ωB97M-V//ωB97X-D3(BJ) gives the gas-phase dissociative electron attachment e⁻ + ZrF(NMe2)2 → ZrF(NMe2)⁻ + NMe2 (remark: not checked against measurements) a thermochemical onset at 0 K of 3.30 eV.

r²SCAN-D4//ωB97X-D3(BJ) predicts that dissociative ionization of gaseous BHCl into BCl + H⁺ + 2 e⁻ by electron impact (remark: not checked against measurements) has a thermochemical onset at 0 K of 16.61 eV.

r²SCAN-D4//ωB97X-D3(BJ) predicts that the gas-phase dissociative ionization e⁻ + MoCl3(NEtMe) → MoCl3⁺ + NEtMe + 2 e⁻ (remark: not checked against measurements) has a thermochemical onset at 0 K of 11.65 eV.

PBE0-D3(BJ)//ωB97X-D3(BJ) predicts that the gas-phase dissociative ionization e⁻ + Si(O)MeF → SiMeF + O⁺ + 2 e⁻ (remark: not checked against measurements) has a thermochemical onset at 0 K of 19.94 eV.

PBE0-D3(BJ)//ωB97X-D3(BJ) predicts that the gas-phase dissociative ionization e⁻ + RhCp(CNMe) → Rh(CNMe)⁺ + Cp + 2 e⁻ (CNMe: methyl isocyanide) (remark: not checked against measurements; a ground state's spin is unsure) has a thermochemical onset at 0 K of 9.44 eV.

ωB97M-V//ωB97X-D3(BJ) predicts that the gas-phase dissociative electron attachment e⁻ + NHiPr → iPr + NH⁻ (parent molecule: isopropylaminyl radical) (remark: not checked against measurements) has a thermochemical onset at 0 K of 3.01 eV.

r²SCAN-D4//ωB97X-D3(BJ) gives the gas-phase dissociative ionization e⁻ + V(OiPr)3 → V(OiPr)2⁺ + OiPr + 2 e⁻ (remark: not checked against measurements) a thermochemical onset at 0 K of 10.48 eV.

B2GP-PLYP-D3(BJ)//ωB97X-D3(BJ) gives the CF3⁺ + Al(CF3)2 + 2e⁻ fragmentation channel of gas-phase Al(CF3)3 under electron impact (remark: not checked against measurements) a thermochemical onset at 0 K of 12.18 eV.

B2GP-PLYP-D3(BJ)//ωB97X-D3(BJ) gives the gas-phase dissociative electron attachment e⁻ + SiMe2(OH)2 → SiMe2(OH)⁻ + OH (remark: not checked against measurements) a thermochemical onset at 0 K of 4.85 eV.

r²SCAN-D4//ωB97X-D3(BJ) predicts that the gas-phase dissociative electron attachment e⁻ + iPr → C3H6 + H⁻ (parent molecule: isopropyl radical) (remark: not checked against measurements) has a thermochemical onset at 0 K of 1.08 eV.

CCSD(T)//ωB97X-D3(BJ) gives O-atom loss on electron ionization of gaseous GeOBr (products: GeBr⁺ + O + 2 e⁻) (remark: not checked against measurements) a thermochemical onset at 0 K of 11.42 eV.

ωB97M-V//ωB97X-D3(BJ) gives the gas-phase dissociative ionization e⁻ + CH3I → CH3 + I⁺ + 2 e⁻ a thermochemical onset at 0 K of 12.64 eV.

ωB97M-V//ωB97X-D3(BJ) predicts that the gas-phase dissociative ionization e⁻ + SiCl2(SH) → SiCl(SH) + Cl⁺ + 2 e⁻ (remark: not checked against measurements) has a thermochemical onset at 0 K of 15.69 eV.

PBE0-D3(BJ)//ωB97X-D3(BJ) gives the gas-phase ion-pair formation e⁻ + SiMe(OMe)2 → SiMe(OMe)⁺ + OCH3⁻ + e⁻ (remark: not checked against measurements) a thermochemical onset at 0 K of 9.69 eV.

CCSD(T)//ωB97X-D3(BJ) gives dissociative electron attachment to gas-phase NOI yielding I⁻ and NO (remark: not checked against measurements) a thermochemical onset at 0 K of -2.34 eV.

B2GP-PLYP-D3(BJ)//ωB97X-D3(BJ) predicts that the gas-phase dissociative ionization e⁻ + Ta(OEt)4 → Ta(OEt)3⁺ + OEt + 2 e⁻ (remark: not checked against measurements; a structure keeps a stray imaginary mode) has a thermochemical onset at 0 K of 9.32 eV.